DFT results

Crystal	Symmetry	System	Functional	Remark	Result
GaPt$_{2}$Hf	P6$_{3}$/mmc, No. 194	+1.5% biaxial (11$\bar{2}$0) strain at constant perpendicular cell length	HSE	without LO-TO splitting	highest-frequency Γ mode without LO–TO splitting 217 1/cm
ZrRuTe	F-43m	+2.4% uniaxial strain along [111], other dimensions held	r²SCAN	-	average nearest-neighbor distance ⟨d$_{NN}$⟩ 2.735 Å; minimum first-shell distance around Ru 2.733 Å; maximum first-shell bond length around ruthenium 2.789 Å